[HSE06] LuTaAs₂ (P6₃/mmc): heat of formation = -0.99 eV per atom
[r²SCAN] tetragonal Sr₂MgMoO₆: heat of formation = -2.90 eV per atom
[HSE06] Nb₄C₃N (Fmm2): heat of formation = -0.50 eV per atom
[r2SCAN+D4] ordered Bi₂Se₀.₅Te₂.₅ (C2/m): heat of formation = -0.30 eV per atom